DFT results

- rhombohedral LaY$_2$ScO$_6$ [R3, #146], uniaxial [11$\bar{2}$0] strain of +2%: GGA-PBE unit-cell parameter c 14.71 Å, crystal density 5.220 g/cc, nearest-neighbor distance averaged over all atoms 2.193 Å, shortest center-to-vertex distance in the O coordination polyhedron 2.109 Å, maximum first-shell bond length around oxygen 2.651 Å, mean lateral strain ε$_{lat}$ -0.677 %
- trigonal ordered In$_{0.5}$Ga$_{0.5}$N [P3m1, #156], under biaxial strain of +1% in the (10$\bar{1}$0) plane: GGA-PBEsol unit-cell parameter c 5.555 Å, crystal density 6.507 g/cc, nearest-neighbor distance averaged over all atoms 1.999 Å, shortest center-to-vertex distance in the N coordination polyhedron 1.933 Å, maximum first-shell bond length around nitrogen 2.185 Å, out-of-plane strain ε$_⊥$ for the (10$\bar{1}$0) orientation -0.776 %
- MgZn3O4 [P3m1], -1.5% biaxial strain in the (10-10) plane: GGA-PBEsol unit-cell parameter c 20.44 Å, crystal density 5.045 g/cc, nearest-neighbor distance averaged over all atoms 1.964 Å, shortest center-to-vertex distance in the O coordination polyhedron 1.952 Å, maximum first-shell bond length around oxygen 1.981 Å, out-of-plane strain ε$_⊥$ for the (10$\bar{1}$0) orientation 1.685 %
- Ga5BAs6 [P3m1], +1.5% biaxial strain in the (10-10) plane: GGA-PBEsol unit-cell parameter c 19.59 Å, crystal density 5.111 g/cc, nearest-neighbor distance averaged over all atoms 2.368 Å, shortest center-to-vertex distance in the B coordination polyhedron 2.080 Å, maximum first-shell bond length around boron 2.080 Å, out-of-plane strain ε$_⊥$ for the (10$\bar{1}$0) orientation -0.999 %
- MgLa2WO6 [R-3], +3.6% biaxial strain in the (11-20) plane: r²SCAN unit-cell parameter c 13.34 Å, crystal density 7.567 g/cc, nearest-neighbor distance averaged over all atoms 2.077 Å, shortest center-to-vertex distance in the Mg coordination polyhedron 2.041 Å, maximum first-shell bond length around magnesium 2.094 Å, out-of-plane strain ε$_⊥$ for the (11$\bar{2}$0) orientation -4.418 %
- Al3P2As [P3m1], +0.75% biaxial strain in the (10-10) plane: GGA-PBEsol unit-cell parameter c 9.669 Å, crystal density 2.809 g/cc, nearest-neighbor distance averaged over all atoms 2.391 Å, shortest center-to-vertex distance in the P coordination polyhedron 2.381 Å, maximum first-shell bond length around phosphorus 2.396 Å, out-of-plane strain ε$_⊥$ for the (10$\bar{1}$0) orientation -0.518 %
- CsPbBrCl$_2$ perovskite [P4/mmm, #123], under biaxial strain of -3% in the (100) plane: r²SCAN unit-cell parameter c 5.780 Å, crystal density 4.489 g/cc, nearest-neighbor distance averaged over all atoms 3.042 Å, shortest center-to-vertex distance in the Cl coordination polyhedron 2.747 Å, maximum first-shell bond length around chlorine 2.859 Å, out-of-plane strain ε$_⊥$ for the (100) orientation 0.952 %
- orthorhombic V$_2$NbMoO$_8$ [Cmmm, #65], under biaxial strain of +2% in the (100) plane: GGA-PBE (remark: doubtful) unit-cell parameter c 5.936 Å, shortest center-to-vertex distance in the O coordination polyhedron 1.963 Å, maximum first-shell bond length around oxygen 2.050 Å
- tetragonal PtNi$_2$CoAl$_2$ [P4mm, #99]: GGA-PBE (remark: doubtful) unit-cell parameter c 9.088 Å
- 8H-ZnS, under biaxial strain of -0.5% in the (10$\bar{1}$0) plane: GGA-PBEsol unit-cell parameter c 24.65 Å, crystal density 4.230 g/cc, nearest-neighbor distance averaged over all atoms 2.314 Å, shortest center-to-vertex distance in the S coordination polyhedron 2.313 Å, maximum first-shell bond length around sulfur 2.319 Å, out-of-plane strain ε$_⊥$ for the (10$\bar{1}$0) orientation 0.436 % [experimental value: unstrained ZnS (8H, P63mc): a = 3.82, c = 24.96 Å; unstrained ZnS (phase not stated): density = 4.079 g/cm³ (300 K)]
- As4NI [P3m1]: rev-vdW-DF2 (remark: doubtful) unit-cell parameter c 23.83 Å
- rhombohedral Zn$_2$AsF [R3m, #160], pressurized to 2 GPa: GGA-PBE (remark: doubtful) unit-cell parameter c 13.11 Å
- orthorhombic CoPdF$_4$ [Cmmm, #65]: GGA-PBE (remark: doubtful) unit-cell parameter c 3.221 Å, shortest center-to-vertex distance in the F coordination polyhedron 1.963 Å
- AlInGa2Sb4 [P-4m2], -1% biaxial strain in the (100) plane: GGA-PBE unit-cell parameter c 12.53 Å, crystal density 5.103 g/cc, nearest-neighbor distance averaged over all atoms 2.709 Å, shortest center-to-vertex distance in the Al coordination polyhedron 2.694 Å, maximum first-shell bond length around aluminum 2.706 Å, out-of-plane strain ε$_⊥$ for the (100) orientation 0.680 %
- ZrMo2O8 [P-3m1], +0.75% biaxial strain in the (0001) plane: PBE+D3(BJ) (remark: doubtful) unit-cell parameter c 5.673 Å, out-of-plane strain ε$_⊥$ for the (0001) orientation -2.696 %
- rhombohedral Ta$_2$NbN$_3$ [R32, #155], under biaxial strain of -0.8% in the (10$\bar{1}$0) plane: LDA unit-cell parameter c 8.487 Å, crystal density 13.24 g/cc, nearest-neighbor distance averaged over all atoms 2.189 Å, shortest center-to-vertex distance in the Nb coordination polyhedron 2.196 Å, maximum first-shell bond length around niobium 2.205 Å, out-of-plane strain ε$_⊥$ for the (10$\bar{1}$0) orientation 0.491 %